First-principles data

crystal, symmetry, case, theory, remark, result
wurtzite zinc monoxide, "P6_3mc, hexagonal", "defect pair of substitutional Mg on the Zn site and substitutional Li on the Zn site, charge -1, atom: O with 1 Mg at 1.92 Å, 2 Zn at 1.92 Å and 1 Li at 1.98 Å, 1.9 Å from the defect", r²SCAN, -, net Bader charge on O in the ground state -1.39 e; change in O Bader charge relative to the perfect crystal -0.12 e
α-cristobalite SiO2(101) with 4.9 single silanols per nm², -, "surface O atom (bonded to H and Si, and to Hf of the adsorbate; level with the adsorbate-free surface's top heavy atom) beside the adsorbed product of the step O-H* + Hf(NEt2)4 → O-Hf(NEt2)3* + HNEt2, coverage 0.61 per nm²", r²SCAN on r²SCAN+rVV10 geometries, the product may have lower forms, O Bader charge (ground state) -1.52 e; Bader charge of O with the core hole (hole charge included) -0.94 e
Ir(111) slab with a p(2×2) array of O adatoms in threefold fcc positions (¼ monolayer), -, "surface O atom (bonded to Ir, and to C of the adsorbate; 0.7 Å above the adsorbate-free surface's top heavy atom) beside reacted Mo(CO)6 (split into C5MoO5 (on Ir and O) and CO (on Ir)), areal coverage of 0.98 per square nanometer", r²SCAN on r²SCAN+rVV10 geometries, other products may be lower, O Bader charge (ground state) -1.05 e; Bader charge of O with the core hole (hole charge included) -0.69 e
"OH/H-terminated Si(100)-(2×1) (one of each per dimer, all OH on the same side of the dimer row)", -, "O atom (in C2HF3O2; bonded to H and C) of reacted CF3COOH (inserted into a surface Si-Si bond), areal coverage of 0.85 per square nanometer", r²SCAN on r²SCAN+rVV10 geometries, other products may be lower, O Bader charge (ground state) -1.18 e; Bader charge of O with the core hole (hole charge included) -0.78 e; core-hole-induced increase in the adsorbate's Bader electron count (overestimates CT) 0.23
anatase titanium(IV) oxide, -, "defect pair of an O monovacancy and substitutional Mg on the Ti site, charge 0, atom: O with 2 Ti at 1.88 Å and 1 Mg at 2.01 Å, 2.0 Å from the defect", r²SCAN, -, net Bader charge on O in the ground state -1.20 e; change in O Bader charge relative to the perfect crystal -0.04 e
uncovered (111) face of copper, -, "O atom (in O2; bonded to O, and to 2 Cu of the surface) of reacted O3 (split into O2 (on Cu) and O (on Cu)), areal coverage of 1.14 per square nanometer", r²SCAN on r²SCAN+rVV10 geometries, other products may be lower, O Bader charge (ground state) -0.53 e; Bader charge of O with the core hole (hole charge included) -0.39 e; core-hole-induced increase in the adsorbate's Bader electron count (overestimates CT) 0.77
monoclinic HfO2(-111) hydroxylated to 2.3 bridged and 2.3 terminal OH groups/nm², -, "surface O atom (bonded to 2 Hf, and to Ta of the adsorbate; 0.6 Å below the adsorbate-free surface's top heavy atom) beside intact adsorbed TaCl5, areal coverage of 0.76 per square nanometer", r²SCAN on r²SCAN+rVV10 geometries, a bond of the surface opens, O Bader charge (ground state) -1.20 e; Bader charge of O with the core hole (hole charge included) -0.76 e
hexagonal lanthanum sesquioxide, -, "defect pair of an O monovacancy and substitutional N on the O site, charge -1, on the O site with 6 La at 2.73 Å and the O site with 4 La at 2.37 to 2.45 Å, atom: O with 6 La at 2.65 to 2.83 Å and 1 N at 3.25 Å, 3.3 Å from the defect", r²SCAN, leaves out electrons in basins with no nucleus, net Bader charge on O in the ground state -1.44 e; change in O Bader charge relative to the perfect crystal 0.00 e
hafnon (hafnium(IV) silicate), -, "defect pair of interstitial H and a Hf monovacancy, net charge -3 e", r²SCAN, -, "Bader atomic charge at a single O site (distance to defect centre: 1.5 Å) -1.49 e; Bader atomic charge at a single O site (distance to defect centre: 2.2 Å) -1.46 e; Bader atomic charge at a single O site (distance to defect centre: 2.3 Å) -1.48 e; avg. Bader charge (2 O sites, 2.4 Å from defect center) -1.46 e; Bader atomic charge at a single O site (distance to defect centre: 2.5 Å) -1.46 e; Bader atomic charge at a single O site (distance to defect centre: 2.8 Å) -1.45 e"
"TiN(111) covered by 2/3 ML O + 1/3 ML OH, both on the N sites that continue the bulk lattice", -, "surface O atom (bonded to 3 Ti; accepting an H bond from N; 0.1 Å below the adsorbate-free surface's top heavy atom) beside reacted SiMe2(NMe2)2 (turned into C6H19N2Si (with H from the slab, with no bond to the surface)), areal coverage of 1.08 per square nanometer", r²SCAN on r²SCAN+rVV10 geometries, an idealized termination; other products may be lower; the hole is probably overscreened in this small cell, Bader charge of O with the core hole (hole charge included) -0.83 e
cubic AlSc, "Pm-3m, cubic", "one O atom captured by the Al monovacancy, O with 1 Al and 4 Sc neighbors", r²SCAN, -, q_Bader(O) -1.63 e; volume of the O atom's Bader basin 13.2 Å^3
bare α-Al2O3(0001), -, "surface O atom (bonded to Al, and to Mo of the adsorbate; 0.7 Å above the adsorbate-free surface's top heavy atom) beside intact adsorbed MoF6, coverage 0.73 per nm²", r²SCAN on r²SCAN+rVV10 geometries, "partly dissociated, with a bond stretched by over 18%; at best metastable, as a reacted form is lower; a bond of the surface opens", O Bader charge (ground state) -1.17 e
pristine Si0.5Ge0.5(100) with buckled dimers in a p(2×2) arrangement, -, "O atom (in ClMoO2; bonded to Mo) of reacted MoO2Cl2 (split into ClMoO2 (on Ge and Si) and Cl (on Si)), areal coverage of 0.82 per square nanometer", r²SCAN on r²SCAN+rVV10 geometries, "one random arrangement of the alloy; other products may be lower; less sure, as electrons probably drifted into a level that the hole pulls down", Bader charge of O with the core hole (hole charge included) -0.54 e; core-hole-induced increase in the adsorbate's Bader electron count (overestimates CT) 0.67
uncovered (0001) face of cobalt, -, "O atom (in C5MoO5; bonded to C, and to Co of the surface; one of 2 alike) of reacted Mo(CO)6 (split into C5MoO5 (on Co) and CO (on Co)), areal coverage of 1.19 per square nanometer", r²SCAN on r²SCAN+rVV10 geometries, other products may be lower, O Bader charge (ground state) -1.13 e; Bader charge of O with the core hole (hole charge included) -0.76 e; core-hole-induced increase in the adsorbate's Bader electron count (overestimates CT) 0.90; full span of initial-state O 1s XPS shifts within the set of like atoms (highest − lowest) 0.12 eV
monoclinic hafnium zirconate, "Pc, monoclinic", "defect pair of interstitial H and an O monovacancy, polar orthorhombic phase, Hf and Zr in alternate (001) planes, charge -1, on the O site with 2 Hf at 2.13 to 2.25 Å and 2 Zr at 2.13 to 2.26 Å, atom: O with 1 Hf at 2.10 Å and 2 Zr at 2.14 to 2.15 Å, 4.2 Å from the defect", r²SCAN, -, net Bader charge on O in the ground state -1.33 e; change in O Bader charge relative to the perfect crystal -0.01 e
CuAl2, I4/mcm, "interstitial O, most stable site, O next to 4 Al", r²SCAN, -, q_Bader(O) -1.83 e; volume of the O atom's Bader basin 13.1 Å^3